Computed values

formula & system & functional & remark & result \\
\hline
Ge on In's site with added H near the interface of amorphous HfO2 on amorphous In3GaZn2O8 & 3.3 Å into the amorphous In3GaZn2O8 from interface 1 & TASK & one site in one model; the glass itself may hold the carrier; its depth differs with its charge; the same calculation in HSE06 missed its lab check & transition level above valence band of amorphous In3GaZn2O8 (+2/0) 1.56 eV \\
Mg on In's site near the interface of amorphous Al2O3 on amorphous In3GaZn2O8 & 2.4 Å into the amorphous In3GaZn2O8 from interface 1 & r2SCAN & one site in one model; the glass itself may hold the carrier; includes a wider rearrangement of the stack; the same calculation in HSE06 missed its lab check & transition level above valence band of amorphous In3GaZn2O8 (+1/-1) 0.37 eV \\